Calculations on a nearest-neighbor Mg(Si)–Cu(i) pair in α-quartz silicon dioxide (charge -1, atom: Cu with 4 O at 1.98 to 2.53 Å, part of the defect) with HSE06 ΔSCF on r2SCAN geometries (remark: such values missed their lab check, which had only other elements) yield a Cu 2p core-level binding energy shift relative to interstitial Cu in charge state +1 of -2.74 eV.